Calculated properties

Formula, Symmetry, System, Functional, Quadrupole coupling constant CQ(²⁷Al) [MHz], Atomic spin population (Voronoi partitioning) [electrons]
wurtzite AlN, P63mc, "B on Al's site next to Ca on Al's site, charge +1, spin 1, about C1 symmetry, nucleus: Al with 4 N at 1.86 to 1.91 Å, 4.52 Å from the atom with the most spin", DD-PBE0 on HSE06 geometries, 6.74, -0.004